Simulation summary

We ran r²SCAN on YCu2Zn5 (space group Immm) and found that its Bader volume averaged over Y sites is 16.4 Å³, its Bader volume averaged over Cu sites is 15.9 Å³ and its Bader volume averaged over Zn sites is 15.7 Å³. We ran r²SCAN on Ba2Mg2Zn3 (space group C2/m) and found that its Bader volume averaged over Ba sites is 30.0 Å³, its Bader volume averaged over Mg sites is 14.0 Å³ and its Bader volume averaged over Zn sites is 32.2 Å³. We ran r²SCAN on ZrIrIn (space group Pnma) and found that its Bader volume averaged over Zr sites is 14.6 Å³, its Bader volume averaged over Ir sites is 25.9 Å³ and its Bader volume averaged over In sites is 18.5 Å³. When Ca2Pt3Au4 (space group Fmmm) is calculated with r²SCAN, the Bader volume averaged over Ca sites is 12.5 Å³, the Bader volume averaged over Pt sites is 19.5 Å³ and the Bader volume averaged over Au sites is 21.8 Å³. When Zr4Co2In5 (space group P2/m) is calculated with r²SCAN, the Bader volume averaged over Zr sites is 15.9 Å³, the Bader volume averaged over Co sites is 17.1 Å³ and the Bader volume averaged over In sites is 25.1 Å³. We ran r2SCAN+U on 12R-Rb2LiFeF6 and found that its Bader volume averaged over Rb sites is 22.9 Å³, its Bader volume averaged over Li sites is 3.1 Å³, its Bader volume averaged over Fe sites is 7.1 Å³ and its Bader volume averaged over F sites is 14.4 Å³. When BaAgAl2Sn (space group I4mm) is calculated with r²SCAN, the Bader volume averaged over Ba sites is 27.0 Å³, the Bader volume averaged over Ag sites is 29.9 Å³, the Bader volume averaged over Al sites is 16.1 Å³ and the Bader volume averaged over Sn sites is 35.9 Å³. When Mg2TiIr5Si2 (space group P4/mbm) is calculated with r²SCAN, the Bader volume averaged over Mg sites is 5.4 Å³, the Bader volume averaged over Ti sites is 9.0 Å³, the Bader volume averaged over Ir sites is 22.6 Å³ and the Bader volume averaged over Si sites is 8.2 Å³. We ran r²SCAN on Y3Zr4 (space group P63/m) and found that its Bader volume averaged over Y sites is 20.5 Å³ and its Bader volume averaged over Zr sites is 31.9 Å³. When B3N3H12 (space group Pbcm) is calculated with r2SCAN+rVV10, the Bader volume averaged over N sites is 13.0 Å³, the Bader volume averaged over H sites is 7.2 Å³ and the Bader volume averaged over B sites is 2.4 Å³. When NiMnNp2S5 (space group Cmc21) is calculated with r²SCAN, the Bader volume averaged over Ni sites is 11.6 Å³, the Bader volume averaged over Mn sites is 11.3 Å³, the Bader volume averaged over Np sites is 19.5 Å³ and the Bader volume averaged over S sites is 22.5 Å³. We ran r2SCAN+rVV10 on C6H8Cl2N2O2Zn (space group Pc) and found that its Bader volume averaged over N sites is 11.1 Å³, its Bader volume averaged over H sites is 5.9 Å³, its Bader volume averaged over Zn sites is 11.5 Å³, its Bader volume averaged over C sites is 8.8 Å³, its Bader volume averaged over O sites is 17.0 Å³ and its Bader volume averaged over Cl sites is 33.5 Å³. When LaHfRh2 (space group P4/mmm) is calculated with r²SCAN, the Bader volume averaged over La sites is 21.1 Å³, the Bader volume averaged over Hf sites is 13.1 Å³ and the Bader volume averaged over Rh sites is 22.6 Å³. We ran r2SCAN+rVV10 on BaAl2Te4 (space group P4/nbm) and found that its Bader volume averaged over Ba sites is 29.3 Å³, its Bader volume averaged over Al sites is 8.1 Å³ and its Bader volume averaged over Te sites is 48.7 Å³. When CuZn2SeO6 (space group C2/c) is calculated with r2SCAN+U, the Bader volume averaged over Cu sites is 9.0 Å³, the Bader volume averaged over Zn sites is 10.2 Å³, the Bader volume averaged over Se sites is 6.3 Å³ and the Bader volume averaged over O sites is 11.7 Å³. We ran r²SCAN on Nd3Co3Ga (space group Cmcm) and found that its Bader volume averaged over Nd sites is 22.3 Å³, its Bader volume averaged over Co sites is 19.3 Å³ and its Bader volume averaged over Ga sites is 21.3 Å³.